DFT results

- reaction Zr(N(CH3)2)4* + H* → Zr(N(CH3)2)3* + HN(CH3)2* on Al-terminated D023-ZrAl3(110): rev-vdW-DF2 Zr-N distance in the transition state (breaking bond) 4.00 Å, N-H distance in the transition state (forming bond) 1.51 Å, magnitude of the transition state's imaginary frequency (rigid slab) 1222 cm-1, net Bader charge on the adsorbate in the transition state -1.28 e, zero-point correction to the forward barrier -0.08 eV